DFT results

PBE gives tetragonal SnGeSe2 (P4/mmm) a formation enthalpy of -0.29 eV atom⁻¹. PBE predicts that rhombohedral YbPbTe2 (ytterbium lead telluride) (R-3m) has a formation enthalpy of -1.02 eV atom⁻¹.